## amorphous InGaZnO_x (In/Ga/Zn molar ratio 3/2/1), Zn atom (bonded to 4 O and 1 H; to 4 O without the defect; 1.82 Å from the defect) at interstitial H (charge -1; as H on metal; nearest metals Ga at 1.6 Å, Zn at 1.8 Å, Ga at 2.9 Å, Ga at 3.2 Å and In at 3.4 Å)
LAK on r²SCAN geometries results
remark: such values missed their lab check; a learned potential made the glass; usually not the lowest form at this charge
⁶⁷Zn NQCC (C_Q): 7.6 MHz

## amorphous InGaZnO_x (In/Ga/Zn molar ratio 1/3/6), Zn atom (bonded to 4 O; 3.08 Å from the defect) at an O vacancy with one H 2.3 Å away (charge -1; as H on metal; the missing O was bonded to 1 Ga and 3 Zn; the metals nearest to the vacant site are Ga at 1.5 Å, Zn at 1.7 Å, Zn at 1.7 Å, Zn at 2.6 Å and In at 3.4 Å)
HSE06 on r²SCAN geometries results
remark: such values missed their lab check; a learned potential made the glass; metals trap two of the electrons, and in HSE06 such forms are almost never as stable as charge +1
⁶⁷Zn NQCC (C_Q): 9.0 MHz